{"compound": "reaction Ru(EtCp)(dmpd)* → Ru(dmpd)* + (EtCp)* on Ru(10-15) precovered with 5.9 NH per nm²", "system": "1.69 nm² cell, dmpd: 2,4-dimethylpentadienyl", "method": "rev-vdW-DF2", "remark": "this method missed its lab check on clean surfaces' barriers; the barrier may be far too high, as the path may not begin at the reactant's lowest pose; the saddle has no imaginary mode on a rigid slab; the layer rearranges into a higher form than its reference, and a lower one may exist; the search may have missed a lower arrangement of the layer; the clean surface's value is doubtful; it binds differently on the clean surface", "energy of the transition state less that on the clean surface, both relative to the gas [eV]": 2.57}
{"compound": "RhCl₂* → RhCl* + Cl* on Al/Rh-terminated RhAl(110) with 7.9 preadsorbed CH per nm²", "system": "1.01 nm² cell", "method": "r²SCAN+rVV10//rev-vdW-DF2", "remark": "the same calculation in rev-vdW-DF2 missed its lab check on clean surfaces' barriers; the barrier may be too high, as the path starts above the reactants' lowest state; the saddle has no imaginary mode on a rigid slab; the surface itself rearranges; the layer rearranges into a higher form than its reference, and a lower one may exist; the search may have missed a lower arrangement of the layer; the barrier may be too low, as DFT didn't follow the whole path", "energy of the transition state less that on the clean surface, both relative to the gas [eV]": 0.06}